When Na2Mg2AsP (No. 115) is calculated with HSE, the conduction-band effective mass is 0.14 m₀.

When LiBSe2 (No. 122) (-1.5% uniaxial strain along [001]) is calculated with HSE, the conduction-band effective mass is 0.39 m₀.

We ran LDA on LiTaI6 (No. 12) (remark: doubtful) and found that its conduction-band effective mass is 0.87 m₀.

We ran GGA-PBEsol on CdPb4S3Se2 (No. 139) and found that its conduction-band effective mass is 0.27 m₀.

When Ge3STe2 (Cm) is calculated with HSE, the conduction-band effective mass is 0.19 m₀.

We ran GLLB-SC on Cd2ZnS2Se (Imm2) and found that its conduction-band effective mass is 0.15 m₀.

We ran LDA on BaPb2Te3 (No. 164) (+1% biaxial strain in the (0001) plane, other dimensions held) and found that its conduction-band effective mass is 0.17 m₀.

We ran GGA-PBEsol on Mg2VO3 (No. 71) (+2% uniaxial strain along [010], other dimensions held) and found that its conduction-band effective mass is 0.38 m₀.

When YSiO (R-3m) is calculated with mBJ, the conduction-band effective mass is 1.11 m₀.

We ran TASK on Mg3Cd2HgSe6 (P3m1) and found that its conduction-band effective mass is 0.22 m₀.

We ran GGA-PBEsol on MgCdZn2S4 (R3m) (-1.5% biaxial strain in the (0001) plane) and found that its conduction-band effective mass is 0.18 m₀.

When karrooite (magnesium dititanate) (+0.8% biaxial strain in the (010) plane) is calculated with GGA-PBEsol (remark: doubtful), the conduction-band effective mass is 1.67 m₀.

When 6H-carborundum (No. 186) (+3.6% shear strain between [11-20] and [1-100]) is calculated with GLLB-SC, the conduction-band effective mass is 0.52 m₀. Measurements on unstrained SiC (6H, P63mc) find an electron mass of 0.69 m_e.

We ran r²SCAN on MgZn4O5 (No. 71) (+1% biaxial strain in the (001) plane) and found that its conduction-band effective mass is 0.24 m₀.

We ran SCAN on SnZrBr6 (C2/m) (remark: doubtful) and found that its conduction-band effective mass is 1.06 m₀.

When InAl5P2As4 (No. 8) is calculated with r²SCAN (remark: doubtful), the conduction-band effective mass is 0.33 m₀.

We ran GGA-PBEsol on Pb3Zn3Se5Te (P3m1) and found that its conduction-band effective mass is 0.47 m₀.

When CH3N3O2S (No. 2) is calculated with LDA, the conduction-band effective mass is 5.27 m₀.

We ran GGA-PBEsol on K4HgP2 (No. 166) (+0.5% biaxial strain in the (11-20) plane) and found that its conduction-band effective mass is 0.29 m₀.

When carbonyl sulphide (No. 160) is calculated with PBEsol+D3(BJ) (remark: doubtful), the conduction-band effective mass is 2.31 m₀.

We ran LDA on C5H5NTe3 (P-1) (remark: doubtful: the gap is so narrow that the bands may be inverted) and found that its conduction-band effective mass is 0.96 m₀.

When CsNaTa2O6 (Amm2) is calculated with GGA-PBEsol, the conduction-band effective mass is 0.46 m₀.

When a sheet of Hf4ZrSe10 (+0.75% biaxial strain in its plane) is calculated with GGA-PBEsol (remark: doubtful: the result may have an error that comes from the set-up or the analysis), the conduction-band effective mass is 0.32 m₀.

When Sr2TiO3F2 (No. 129) is calculated with HSE, the conduction-band effective mass is 0.85 m₀.

When Ca4SbBr5 (C2/m) (+3% uniaxial strain along [010], other dimensions held) is calculated with HISS, the conduction-band effective mass is 0.50 m₀.

When KAu2P (I-42d) (+1.5% biaxial strain in the (001) plane) is calculated with vdW-DF-C09, the conduction-band effective mass is 0.19 m₀.

We ran vdW-DF2 on t-elemental selenium (+4.5% uniaxial strain along [11-20]) and found that its conduction-band effective mass is 0.22 m₀.

When InAl3As2P2 (No. 6) is calculated with GGA-PBEsol (remark: doubtful), the conduction-band effective mass is 0.33 m₀.

When P2Te2S (No. 166) is calculated with r²SCAN+D3(BJ), the conduction-band effective mass is 0.10 m₀.

We ran r²SCAN on bismuth orthoniobate (No. 36) (+2% uniaxial strain along [100], other dimensions held) (remark: doubtful) and found that its conduction-band effective mass is 1.02 m₀.

We ran r²SCAN-L on LaHI2 (No. 194) and found that its conduction-band effective mass is 1.51 m₀.

We ran mTASK on UBi2O6 (No. 164) (+3% biaxial strain in the (0001) plane, other dimensions held) and found that its conduction-band effective mass is 3.60 m₀.